Computed values

rev-vdW-DF2 predicts that the MoO2 adsorbate on a tetragonal MoSi2(112) slab with Si termination and a pre-existing O adlayer of 12.1 atoms nm⁻² (1.24 nm² cell) (remark: this method missed its lab check on clean surfaces; the surface itself rearranges; the layer rearranges into a higher form than its reference, and a lower one may exist; the layer has a lower arrangement that the search missed; may include a further rebuilding of the surface) has a surface binding energy of the adsorbate, E_b (negative if bound) of -4.42 eV and a change in adsorbate binding energy from the clean surface (positive = weakened, negative = strengthened) of 1.65 eV.
r²SCAN-D4//ωB97X-D3(BJ) predicts that gaseous P(CF3) (name: (trifluoromethyl)phosphorus) (remark: not checked against measurements) has a vertical ionization energy of 10.68 eV, an adiabatic ionisation energy to the rearranged cation of 8.10 eV, an EA_v of 1.59 eV, an adiabatic EA of 1.80 eV and a vertical detachment energy of the anion of 1.91 eV.
transition-state theory on ωB97M-V//PBE0-D3(BJ) gives the gas-phase reaction SnH3(NCO) → SnH2 + HNCO (remark: not checked against measurements) a log10 of the HPL rate constant k∞ in s⁻¹ at 200 °C of -11.4, a log10 of the HPL rate constant k∞ in s⁻¹ at 300 °C of -7.0 and a log10 of the HPL rate constant k∞ in s⁻¹ at 400 °C of -3.9.
CCSD(T)//ωB97X-D3(BJ) predicts that the appearance of F⁺ from gaseous RuOF under electron impact (co-products: RuO + 2 e⁻) (remark: not checked against measurements; some of this molecule's thresholds have a large triples correction; a ground state's spin is unsure) has a 0 K thermochemical threshold energy of 22.16 eV.
HSE06 gives interstitial H near the interface of Si3N4 with GaN of either polarity (5.4 Å into the GaN from interface 2, the N face, (000-1), of GaN against Si3N4, bonded to 1 Ga + 1 N at charge +1, bonded to 3 Ga at charge -1) (remark: one site in one model) a net spin moment, q = +1 of 0.00 μB, a shortest bond length of the H atom, to N, charge state +1 of 1.009 angstrom and an intrinsic atomic orbital (IAO) partial charge of H in charge state +1 of 0.24 e.
r²SCAN+rVV10 gives Al/Sb co-substituted rutile TiO2 (1 Al and 1 Sb per 16 f.u., each replacing one Ti) (lowest arrangement found, stress-free, space group Fmm2) (remark: not checked against measurements) a fractional contribution of oxygen to the valence band edge of 0.98 and a Ti character of the CBM of 0.94.
LAK on r²SCAN geometries predicts that an O atom (bonded to 3 In and 1 Zn; 3.55 Å from the defect) at interstitial H (charge -1; as H on metal; nearest metals In at 1.8 Å, Ga at 2.6 Å, Zn at 2.7 Å, Zn at 2.7 Å and In at 2.7 Å) in amorphous 2:1:1 indium-gallium-zinc oxide (remark: such values missed their lab check; a learned potential made the glass; usually not the lowest form at this charge; includes a lasting rearrangement of the glass) has a ¹⁷O QCC (C_Q) of 1.53 MHz.
optB88-vdW//r²SCAN+rVV10 predicts that the reaction Mo(MeCp)(CO)2(NO) → Mo(MeCp)(CO)2(NO)* (between the inhibitors; Mo(MeCp)(CO)2(NO) = dicarbonyl(methylcyclopentadienyl)(nitrosyl)molybdenum) at a full inhibitor layer of bis(dimethylamino)dimethylsilane (bound by SiMe2(NMe2)2 → SiC4H12N* + C2H6N*; 1.1 per nm²) on clean (100) surface of TiN (1.78 nm² cell) (remark: not checked against measurements; its electronic state is in doubt; the top may be a constrained point on the way into the layer) has a transition-state energy referenced to the reactants at infinite separation of -0.27 eV and an activation energy from the adsorbed state of 1.10 eV.
PBEsol predicts that monoclinic (P21/c) HfO2 with Y on 6.25% of the cation sites, Ti on 3.12% of the cation sites and compensating vacancies on 1.56% of the O sites (stress-free, one quasi-random Hf29Y2TiO63 cell) (remark: not checked against measurements) has a shortest lattice parameter of the pseudocubic cell of 5.123 angstrom, an intermediate pseudocubic lattice parameter of 5.180 angstrom and a max(a_pc, b_pc, c_pc) of 5.278 angstrom.
r²SCAN ΔSCF predicts that a metal with a share of the trapped electrons at interstitial H (charge -1; with two electrons trapped on metals) in amorphous 3:1:1 indium-gallium-zinc oxide (remark: not checked against measurements; a learned potential made the glass; most sites may ionize in a larger cell; most sites include a lasting rearrangement of the glass; most sites are probably less stable than at charge +1) has an In 3d ΔBE spread (1σ over the 17 selected sites that are In) of 0.25 eV.
HSE06 predicts that an oxygen–arsenic defect pair (O_C–As_Si) in 4H-carborundum (space group P6_3mc, #186) (4H polytype, charge +2, spin 1/2, on the hexagonal site of C and the quasi-cubic site of Si, about Cs symmetry, nucleus: As with 3 C at 1.90 Å, part of the defect and with the most spin) (remark: the isotropic part lacks core polarization; in a test radical the isotropic part was over 25% off the all-electron value) has an isotropic hyperfine coupling to arsenic-75 of 1023 MHz and an axial hyperfine interaction parameter b for ⁷⁵As (where A∥ = a + 2b) of 203 MHz.
r2SCAN predicts that polar o-ZrO2 with 6.25% of the cations replaced by Si ((001) film at -2% biaxial strain, one quasi-random Zr30Si2O64 cell, uniform polarization reversal through the tetragonal structure) (remark: the same calculation in r2SCAN+rVV10 missed its lab check; real films switch at far lower fields) has an intrinsic coercive field from the maximum slope of the switching path, forward of 16.1 MV/cm and a backward intrinsic coercive field (maximum-slope estimate from the switching path) of 16.7 MV/cm.
r²SCAN ΔSCF on r²SCAN+rVV10 geometries predicts that a C atom (in CO; bonded to O, and to Ir of the surface) of reacted COS (split into CO (on Ir) and S (on Ir)) on Ir(111) slab with a p(2×2) array of O adatoms in threefold fcc positions (¼ monolayer) (coverage 0.98 per nm²) (remark: not checked against measurements; other products may be lower) has a C 1s CLS with the bare substrate's work function added, vs. gaseous COS (C site bonded to O and S) of -3.59 eV, an initial-state part of the C 1s shift (relative to C bonded to O and S in gaseous COS, after adding the adsorbate-free surface's work function) of 0.00 eV and a final-state (screening) part of the C 1s shift (relative to C bonded to O and S in gaseous COS, after adding the adsorbate-free surface's work function) of -3.59 eV.
r²SCAN with spin–orbit coupling gives RhLaSi (space group P2_13, #198) (r2SCAN structure) an average Fermi velocity of 3.79 ×10⁵ m/s.
r²SCAN with semicore states gives an O atom (bonded to 3 In and 1 Zn at 2.02 to 2.22 Å) in amorphous 5:1:3 indium-gallium-zinc oxide (defect-free, quenched sample 2) (remark: such values missed their lab check; a learned potential made the glass) a ¹⁷O QCC (C_Q) of 2.77 MHz.
r2SCAN predicts that a Si dangling bond backed by two C and one N near the nitrided SiO2/4H-SiC(11-20) interface (0.6 Å into the 4H-SiC from interface 1, total charge 0, reaction: Si• + H2O → Si-OH + H) (remark: one path at one site in one model; an end point may not be fully relaxed; the path dips below its end; not checked against measurements) has a reaction energy of -0.02 eV.